Computed values

crystal, symmetry, case, method, remark, result
CuBC4N4, P-43m, "zirconium-for-copper substitution, substitution level 1/4", DFT-r2SCAN, -, unit cell dimension a 5.448 Å; average nearest-neighbor distance at the 4-coordinate dopant site 2.118 Å; ΔV/V (per-atom volumes) 3.556 %
Fe2Al, I41/amd, "(001) surface, 16.7 Å film", DFT-r2SCAN, -, DOS near E_F (about ±0.2 eV) 0.528 states/eV per atom; spin polarization near the Fermi level -28.66 %; largest on-site spin moment 2.788 μ_B
MnZn2N3, Cmc21, "(100) surface, 4.7 Å film", WC, not the ground state, vacuum work function 3.77 eV
(1 1 0)-oriented NbNi2Al surface, P4/mmm, thickness t = 13.7 Å, DFT-r2SCAN, -, DOS near E_F (about ±0.2 eV) 0.588 states/eV per atom
KNa3Ag2SbBi, Pm, -, DFT-PBEsol, doubtful, static k value 19.2
(1 0 0)-oriented YAu surface, Cmcm, thickness t = 11.1 Å, DFT-PBEsol, -, DOS near E_F (about ±0.2 eV) 0.749 states/eV per atom
MgAl2O4, I41/amd, "palladium-for-magnesium substitution, substitution level 1/4", HLE17, -, M_tot per cell 1.998 μ_B; largest on-site spin moment 1.231 μ_B
NbPtCu, P-6m2, "neutral vacancy on the platinum sublattice, 36-atom supercell, referenced to the pure elements", DFT-PBEsol, doubtful, energy of formation 2.22 eV
(1 1 0)-oriented NbAu4 surface, I4/m, thickness t = 4.5 Å, MACE-MPA-0 (machine-learned potential), -, γ_surf 0.97 J m⁻²
delafossite AgGaO2, R-3m, "aluminum-for-gallium substitution, substitution level 1/13", PET-OMat-S (machine-learned potential), -, substitutional energy -2.88 eV
(1 1 0)-oriented Ag2ClBr surface, I-42d, thickness t = 4.2 Å, DFT-r2SCAN, -, mean NN distance 2.527 Å; film thickness t from the outermost nuclear positions 3.117 Å; minimum interatomic distance 2.465 Å
RbEuO2, R-3m, "neutral europium self-interstitial, 28-atom supercell, referenced to the pure elements", DFT-HSE06, doubtful: it includes the strain energy of another functional's geometry, energy of formation 3.52 eV
(11-20)-oriented TlMnAsI6 surface, P312, thickness t = 3.7 Å, PET-OMat-S (machine-learned potential), -, γ_surf 0.06 J m⁻²
CuAsO2, C2, -, DFT-r2SCAN, -, volume 14.7 Å^3/atom
Sb2S2Te, R-3m, "sheet, 1 layer", rMS-RPBEl, -, ionisation energy 5.74 eV
PdCu2Sn4, R-3m, -, DFT-PBEsol, -, formation energy from the elements -0.18 eV/atom